Task: estimate the r²SCAN result for Mg2N2Sr (11-20) (P-3m1, #164) (7.3 Å slab).
Answer: electron affinity 2.41 eV

Q: What does PBEsol give for CNbW (P3m1, #156)?
A: The N(E) within ~0.4 eV of E_F is 0.376 states/eV per atom.

Task: estimate the rSCAN result for HfMoN2 (P-6m2).
Answer: N(E) within ~0.4 eV of E_F 0.526 states/eV per atom

Task: estimate the PBE result for neutral interstitial O in Mn5O8 (C2/m, #12) (26-atom cell, Mn-rich growth conditions) (remark: doubtful: this method may have relaxed the cell to another structure than the given one).
Answer: defect formation enthalpy ΔH_f 4.84 eV